Simulation summary

HfO2 in P42/nmc, interstitial C | G0W0 from r²SCAN + r²SCAN relaxation energies (remark: a lower state may be missing; the host's gap may be too narrow; not converged with the cell's size; not checked against measurements) | (0/2+) level relative to the valence band maximum: 4.25 eV
Nb_Mo–H_ad complex in free-standing monolayer 2H-MoTe2 | dielectric-dependent range-separated hybrid r²SCAN (remark: the defect holds the carrier little better than the perfect sheet does; the same atoms are lower as another defect; such values missed their lab check) | (−/0) level relative to the valence band maximum: 1.86 eV | (−/0) level's depth below the conduction band minimum: 0.04 eV | (0/-1) charge transition level relative to the vacuum level: -3.54 eV
α-GaN, copper-on-gallium substitution | DD-RSH-CAM (remark: less sure for a partly filled d or f shell; this method missed its lab check) | (0/+) level relative to the valence band maximum: 0.33 eV | (0/+) level's depth below the conduction band minimum: 3.31 eV | (−/0) level relative to the valence band maximum: 1.13 eV | (−/0) level's depth below the conduction band minimum: 2.51 eV
substitutional O2 on the Se site in freestanding single-layer 1T-HfSe2 | HSE06 (remark: depends on the cell's size; the same atoms are lower as another defect; one charge is never the lowest in HSE06 (negative U); such values missed their lab check) | (−/0) level relative to the valence band maximum: 1.09 eV | (−/0) level's depth below the conduction band minimum: 0.27 eV | (0/-1) charge transition level relative to the vacuum level: -5.05 eV